Simulation summary

crystal & space group & method & result \\
\hline
orthorhombic Ag5PS4Cl2 & Amm2, #38 & DFT-r2SCAN & rms displacement at 298 K (S, a) 0.130 Å; rms displacement at 298 K (S, b) 0.134 Å; rms displacement at 298 K (S, c) 0.136 Å; rms displacement at 298 K (Cl, a) 0.155 Å; rms displacement at 298 K (Cl, b) 0.216 Å; rms displacement at 298 K (Cl, c) 0.164 Å \\
tetragonal GaRuMnV & P4mm, #99 & r2SCAN+SOC & magnetic anisotropy constant -0.15 MJ/m³; magnetic anisotropy energy -0.025 meV per magnetic atom \\
Y3CrGa3Ge2 & P-62m & r2SCAN+SOC & orbital moments (spins along c, Y) -0.004 μB; orbital moments (spins along c, Cr) -0.016 μB; orbital moments (spins along a, Cr) -0.016 μB \\
orthorhombic Zn2Cd3TeSe4 & Imm2, #44 & r2SCAN+rVV10 and r2SCAN & hole polaron mass 0.65 m_e \\